Y8Si3AsTe4 (R-3m, no. 166) / r²SCAN+rVV10 / interband ε2 (3 eV): 8.5 / interband ε2 (5 eV): 10
β-GeBr4 / r²SCAN+rVV10 shifted to the HSE06 gap / onset of direct absorption at 1 per μm: 4.29 eV / calculated onset above band gap: 0.08 eV / onset of direct absorption at 10 per μm: 4.39 eV / direct absorption at 589 nm: 0.00 per μm / efficiency of an ideal solar cell 0.5 μm thick by direct absorption: 0.0 %
Sc10Ge3As3 (P-62m) / r2SCAN / resistivity times mean free path along worst axis: 28.7 ×10⁻¹⁶ Ω m²
Sr3NiInO6 (C2/c, no. 15) / r²SCAN+U / electron mass (along b): 2.9 m_e / electron mass (along a): 3.0 m_e
Sr2Pd5Cu5 (Pmmm, no. 47) / r2SCAN / electrons per atom (filled shells, Pd 4d): 9.5 / band centre from the Fermi level (filled shells, Pd 4d): -2.60 eV / electrons per atom (filled shells, Cu 3d): 9.8 / band centre from the Fermi level (filled shells, Cu 3d): -2.45 eV
YAgZn4 (F-43m, no. 216) / r2SCAN / mean Bader basin volume (Y): 15.7 Å³ / mean Bader basin volume (Ag): 21.0 Å³ / mean Bader basin volume (Zn): 16.5 Å³
Li3PaZr2S6 (C2/m, no. 12) / r2SCAN / net moment: 0.00 μB/atom
Zr6AuSb2 (P-62m) / r2SCAN / states at the Fermi level: 0.61 per eV per atom
Ni7Ir (Fm-3m, no. 225) / r2SCAN / interband ε2 (0.5 eV): 115 / interband ε2 (0.75 eV): 62 / interband ε2 (1 eV): 44 / interband ε2 (1.25 eV): 40 / interband ε2 (1.5 eV): 34 / interband ε2 (2 eV): 27
C2H8CaN8O6 (C2/c, no. 15) / r²SCAN+rVV10 / electron mass (at 8° from a): 16 m_e / electron mass (along b): 17 m_e / electron mass (at 8° from the normal to the ab plane): 41 m_e
monoclinic Zn3(BO3)2 / r2SCAN / electron mass (at 4° from the normal to the ab plane): 0.43 m_e / electron mass (along b): 0.45 m_e / electron mass (at 4° from a): 0.47 m_e
C10H6Cd2O10 (C2/c, no. 15) / r²SCAN+rVV10 / mean Bader basin volume (Cd): 14.3 Å³ / mean Bader basin volume (H): 2.9 Å³ / mean Bader basin volume (C): 7.7 Å³ / mean Bader basin volume (O): 15.3 Å³
Rb2SeS (Cmcm, no. 63) / r²SCAN+rVV10 shifted to the HSE06 gap / refractive index at 589 nm (along a): 1.92 / refractive index at 589 nm (along b): 2.15 / refractive index at 589 nm (along c): 1.84
UBi2 (P4/nmm, no. 129) / r²SCAN+rVV10 / plasma frequency: 2.82 eV / rms Fermi velocity: 3.89 ×10⁵ m/s / resistivity times mean free path: 28.0 ×10⁻¹⁶ Ω m² / lowest plasma frequency: 1.40 eV / highest plasma frequency: 3.31 eV / resistivity times mean free path along best axis: 20.8 ×10⁻¹⁶ Ω m²
CdV2(P2O7)2 (P-1, no. 2) / r²SCAN+U / electrons per atom (filled shells, Cd 4d): 10 / band centre from the valence band top (filled shells, Cd 4d): -8.30 eV / electrons per atom (filled shells, V 3d): 3.0 / band centre from the valence band top (filled shells, V 3d): -2.41 eV / electrons per atom (filled shells, P 3p): 1.0 / band centre from the valence band top (filled shells, P 3p): -7.00 eV
CaAlCl5 (C2/c, no. 15) / r²SCAN+rVV10 / volume: 29.0 Å³/atom